First-principles data

HSE06 (partly with r2SCAN force constants) + T-matrix and Boltzmann transport run on β-Ga2O3 [C2/m], Gd on Ga's site, octahedral Ga site, neutral, 1e20 defects/cm³ (remark: the same calculation in r2SCAN missed its lab check) finished: mean phonon-defect scattering rate from the mass change alone (1.5 THz) = 0.92 ns⁻¹, mean phonon-defect scattering rate from the mass change alone (2 THz) = 4.7 ns⁻¹, mean phonon-defect scattering rate from the mass change alone (3 THz) = 57 ns⁻¹, mean phonon-defect scattering rate from the mass change alone (4 THz) = 50 ns⁻¹, mean phonon-defect scattering rate from the mass change alone (6 THz) = 23 ns⁻¹
PBEsol (partly with r2SCAN force constants) + T-matrix and Boltzmann transport run on alpha-Al₂O₃, carbon-for-aluminum substitution (C_Al), q = -1, defect density 1×10²⁰ cm⁻³, without phonon-carrier scattering (remark: the same calculation in r2SCAN missed its lab check on dopants that give free carriers) finished: mean phonon-defect scattering rate from the mass change alone (2 THz) = 0.024 ns⁻¹, mean phonon-defect scattering rate from the mass change alone (3 THz) = 0.12 ns⁻¹, mean phonon-defect scattering rate from the mass change alone (4 THz) = 0.40 ns⁻¹, mean phonon-defect scattering rate from the mass change alone (6 THz) = 2.5 ns⁻¹, mean phonon-defect scattering rate from the mass change alone (8 THz) = 12 ns⁻¹, mean phonon-defect scattering rate from the mass change alone (12 THz) = 20 ns⁻¹